First-principles data

AlVO4 (No. 227) was studied in DFT-HSE06 (remark: without LO-TO splitting), where its highest zone-center phonon frequency equals 1013 cm-1.
V4GaGeC2 (No. 187) was studied in DFT (LDA), where its density of states within about 0.2 eV of the Fermi level equals 0.517 states/eV per atom.